Computed values

G0W0@r²SCAN gives orthorhombic CaHfO3 (space group Pnma) a calculated difference between the direct and fundamental G0W0 band gaps without excitonic effects of 0.00 eV.
r2SCAN predicts that a (0001)-oriented surface of hexagonal Zr5Ir3 (space group P63/mcm) has a work function φ of 3.5 eV.
HSE06 gives orthorhombic BaTe2O6 (space group Cmcm) a calculated direct band gap of 3.96 eV.
HSE06 gives LuZnFeO4 (space group C2/m) a formation energy from the elements of -2.4 eV/atom.
r2SCAN predicts that Cu2CoO4 (space group Fd-3m) has a site magnetic moment (max.) of 2.06 μ_B and a magnetization of 0.12 T.
HSE06 gives Mn3Se2S4 (space group Pbca) a mean atomic volume of 20 Å^3/atom.
r²SCAN+U gives wolframite-type MnMoO4 (space group P2/c) a magnetic moment per atom of 0.0 μ_B/atom.
r²SCAN+rVV10 gives a (30-4)-oriented surface of monoclinic Cd5OS4 (space group P21) a specific surface energy of 0.6 J/m^2.
Experiment gives Al2Se3 (Cc) a density of 3.91 g/cm³ (monoclinic). Experiment gives Al2Se3 (phase not stated) a cohesive energy of 3.93 eV per atom (heats of formation). r²SCAN+rVV10 predicts that monoclinic Al2Se3 (space group Cc) has a density ρ of 3.90 g/cc and an E_coh of 4.11 eV/atom.
When C (diamond, Fd-3m) is measured, the surface energy is 5 J/m² (freshly cleaved, rounded value). r²SCAN+rVV10 predicts that a (110)-oriented surface of cubic diamond (C) has a specific surface energy of 5.3 J/m^2.
r2SCAN predicts that Hf2TiN3 (space group P63/mmc) has a calculated energy band gap of 0.0 eV.
HSE06 predicts that monoclinic Li3BiZn2O6 (space group C2/m) has a calculated direct band gap of 3.21 eV and a calculated band gap including spin-orbit coupling of 3.14 eV.
r²SCAN+rVV10 predicts that monoclinic BaBi2W2Mo2O16 (space group C2/c) (nonmagnetic calculation) has a density ρ of 7.04 g/cc and an E_coh of 5.79 eV/atom.
r2SCAN predicts that a (001)-oriented surface of monoclinic Mn2Pd3Sn (space group C2/m) has a work function φ of 3.9 eV.
HSE06 gives trigonal ScCrTeO6 (space group P-31c) a magnetic moment per atom of 0.0 μ_B/atom.
r2SCAN gives orthorhombic SrAl2Se4 (space group Fddd) a mean atomic volume of 27 Å^3/atom.